Calculations on MAX-phase Mn2GaC with DFT (LDA) yield an atomic volume of 10 Å^3/atom.